Within B2GP-PLYP-D3(BJ)//ωB97X-D3(BJ), gaseous GeH2I2 (name: diiodogermane) (remark: not checked against measurements; probably a little low, as the bonds to iodine come out too short) is found to have a vertical electron affinity EA_v of 0.31 eV and a first VDE of the corresponding monoanion of 2.68 eV. gaseous ZrBr3 (name: zirconium tribromide) was studied in ωB97M-V//ωB97X-D3(BJ) (remark: not checked against measurements; spin-contaminated), where its vertical electron affinity EA_v equals 1.39 eV. Within PBE0-D3(BJ)//ωB97X-D3(BJ), gaseous CuCp(OH) (name: (cyclopentadienyl)(hydroxo)copper) (remark: not checked against measurements; the double hybrid and the other functionals disagree) is found to have a vertical electron affinity EA_v of 1.64 eV, an adiabatic electron affinity including structural rearrangement of the anion of 2.15 eV and a vertical electron detachment energy of the rearranged anion of 2.58 eV. gaseous WFCl5 (name: pentachlorofluorotungsten) was studied in ωB97M-V//ωB97X-D3(BJ) (remark: not checked against measurements; far from the other functionals), where its vertical electron affinity EA_v equals 4.18 eV, its adiabatic electron affinity equals 4.42 eV and its first VDE of the corresponding monoanion equals 4.61 eV. Within r2SCAN-D4//ωB97X-D3(BJ), gaseous BaI2 (name: barium diiodide) (remark: not checked against measurements; probably a little low, as the bonds to iodine come out too short) is found to have a vertical electron affinity EA_v of 1.02 eV and a first VDE of the corresponding monoanion of 1.12 eV. Within ωB97M-V//ωB97X-D3(BJ), gaseous RuH(PF3) (name: hydrido(trifluorophosphine)ruthenium) (remark: not checked against measurements; spin-contaminated) is found to have a vertical electron affinity EA_v of 0.73 eV. gaseous PtCl4 (name: platinum tetrachloride) was studied in B2GP-PLYP-D3(BJ)//ωB97X-D3(BJ) (remark: not checked against measurements), where its vertical electron affinity EA_v equals 4.79 eV, its adiabatic electron affinity equals 4.95 eV and its first VDE of the corresponding monoanion equals 5.03 eV. Within r2SCAN-D4//ωB97X-D3(BJ), gaseous MoCl(CO) (name: carbonylchloromolybdenum) (remark: not checked against measurements; an electronic state is unsure) is found to have a vertical electron affinity EA_v of 1.15 eV. gaseous CoOI2 (name: diiodooxocobalt) was studied in r2SCAN-D4//ωB97X-D3(BJ) (remark: not checked against measurements; a ground state's spin is unsure; an electronic state is unsure; not a one-electron transition, so may not be a spectrum's first strong band; probably a little low, as the bonds to iodine come out too short), where its vertical electron affinity EA_v equals 3.39 eV. gaseous Si(SiH3)F (name: fluoro(silyl)silicon) was studied in ωB97M-V//ωB97X-D3(BJ) (remark: not checked against measurements), where its vertical electron affinity EA_v equals 1.02 eV, its adiabatic electron affinity equals 1.21 eV and its first VDE of the corresponding monoanion equals 1.35 eV. gaseous RhBr (name: rhodium monobromide) was studied in ωB97M-V//ωB97X-D3(BJ) (remark: not checked against measurements), where its vertical electron affinity EA_v equals 1.52 eV, its adiabatic electron affinity equals 1.59 eV and its first VDE of the corresponding monoanion equals 1.59 eV. gaseous WI6 (name: tungsten hexaiodide) was studied in B2GP-PLYP-D3(BJ)//ωB97X-D3(BJ) (remark: not checked against measurements; the neutral has a lower form; probably a little low, as the bonds to iodine come out too short), where its vertical electron affinity EA_v equals 3.57 eV. Within CCSD(T)//ωB97X-D3(BJ), gaseous RuI(CO)3 (name: tricarbonyliodoruthenium) (remark: not checked against measurements; probably a little low, as the bonds to iodine come out too short) is found to have a vertical electron affinity EA_v of 2.75 eV and a first VDE of the corresponding monoanion of 3.72 eV. gaseous VO2F (name: fluorodioxovanadium) was studied in B2GP-PLYP-D3(BJ)//ωB97X-D3(BJ) (remark: not checked against measurements), where its vertical electron affinity EA_v equals 1.81 eV and its adiabatic electron affinity equals 2.24 eV. gaseous Nb(NtBu)(OH) (name: (tert-butylimido)(hydroxo)niobium) was studied in B2GP-PLYP-D3(BJ)//ωB97X-D3(BJ) (remark: not checked against measurements; a ground state's spin is unsure; spin-contaminated), where its vertical electron affinity EA_v equals 0.59 eV. gaseous RhI4 (name: rhodium tetraiodide) was studied in B2GP-PLYP-D3(BJ)//ωB97X-D3(BJ) (remark: not checked against measurements; probably a little low, as the bonds to iodine come out too short), where its vertical electron affinity EA_v equals 3.63 eV. gaseous InFI (name: fluoroiodoindium) was studied in ωB97M-V//ωB97X-D3(BJ) (remark: not checked against measurements; probably a little low, as the bonds to iodine come out too short), where its vertical electron affinity EA_v equals 2.65 eV and its first VDE of the corresponding monoanion equals 3.47 eV. gaseous InF2I (name: difluoroiodoindium) was studied in B2GP-PLYP-D3(BJ)//ωB97X-D3(BJ) (remark: not checked against measurements; probably a little low, as the bonds to iodine come out too short), where its vertical electron affinity EA_v equals 1.29 eV and its first VDE of the corresponding monoanion equals 3.31 eV. gaseous Mo(MeCp)2 (name: bis(methylcyclopentadienyl)molybdenum) was studied in r2SCAN-D4//ωB97X-D3(BJ) (remark: not checked against measurements), where its vertical electron affinity EA_v equals 0.26 eV, its adiabatic electron affinity equals 0.44 eV and its first VDE of the corresponding monoanion equals 0.59 eV. gaseous RuBr (name: ruthenium monobromide) was studied in B2GP-PLYP-D3(BJ)//ωB97X-D3(BJ) (remark: not checked against measurements; includes a large, rough spin-orbit shift; not a one-electron transition, so may not be a spectrum's first strong band), where its vertical electron affinity EA_v equals 1.34 eV and its first VDE of the corresponding monoanion equals 1.47 eV. gaseous La(OH) (name: hydroxolanthanum) was studied in B2GP-PLYP-D3(BJ)//ωB97X-D3(BJ) (remark: not checked against measurements; spin-contaminated), where its vertical electron affinity EA_v equals 0.32 eV, its adiabatic electron affinity equals 0.35 eV and its first VDE of the corresponding monoanion equals 0.46 eV. gaseous MoF2Cl4 (name: tetrachlorodifluoromolybdenum) was studied in ωB97M-V//ωB97X-D3(BJ) (remark: not checked against measurements; far from the other functionals), where its vertical electron affinity EA_v equals 4.95 eV, its adiabatic electron affinity equals 5.23 eV and its first VDE of the corresponding monoanion equals 5.39 eV. gaseous InH2I (name: dihydridoiodoindium) was studied in CCSD(T)//ωB97X-D3(BJ) (remark: not checked against measurements; probably a little low, as the bonds to iodine come out too short), where its vertical electron affinity EA_v equals 0.57 eV and its first VDE of the corresponding monoanion equals 1.97 eV. gaseous AlH3 (name: aluminium trihydride) was studied in PBE0-D3(BJ)//ωB97X-D3(BJ) (remark: not checked against measurements), where its vertical electron affinity EA_v equals 0.31 eV, its adiabatic electron affinity equals 0.49 eV and its first VDE of the corresponding monoanion equals 1.03 eV.